Calculated properties

We ran r2SCAN on Mg₀.₇Cu₀.₂₁Au₀.₀₉ glass (remark: a learned potential made the glass) and found that its harmonic heat capacity at 500 K is 0.506 kJ/(kg K) and its harmonic heat capacity at 600 K is 0.510 kJ/(kg K).
When amorphous Ge₀.₃₂As₀.₃₂Se₀.₃₆ is calculated with r2SCAN+rVV10 (remark: a learned potential made the glass), the harmonic heat capacity at 100 K is 0.221 kJ/(kg K), the harmonic heat capacity at 150 K is 0.269 kJ/(kg K), the harmonic heat capacity at 200 K is 0.292 kJ/(kg K), the harmonic heat capacity at 250 K is 0.305 kJ/(kg K), the harmonic heat capacity at 300 K is 0.312 kJ/(kg K) and the harmonic heat capacity at 400 K is 0.319 kJ/(kg K).